{"formula": "NH2 adsorbed on Ru(0001) precovered with 1.3 dmbd per nm²", "case": "1.59 nm² cell, dmbd: 2,3-dimethylbutadiene", "xc": "rev-vdW-DF2", "remark": "this method missed its lab check on clean surfaces; the clean surface's cell may differ in width", "change in adsorption energy from the clean surface (positive if weaker) [eV]": 0.14}
{"formula": "Mo((CH3)3CN)2(N(CH3)2)2 adsorbed on Mo(110) precovered with 24.0 B per nm²", "case": "periodic surface cell of 1.75 square nanometres", "xc": "RPBE//rev-vdW-DF2", "remark": "the same calculation in rev-vdW-DF2 missed its lab check on clean surfaces; the search may have missed a lower arrangement of the layer; it binds differently on the clean surface", "change in adsorption energy from the clean surface (positive if weaker) [eV]": -0.61}
{"formula": "(CH3)3CNH2 adsorbed on Rh(111) with a precoverage of 7.9 NH nm⁻²", "case": "periodic surface cell of 1.01 square nanometres", "xc": "rev-vdW-DF2", "remark": "this method missed its lab check on clean surfaces; it binds differently on the clean surface", "change in adsorption energy from the clean surface (positive if weaker) [eV]": 0.88}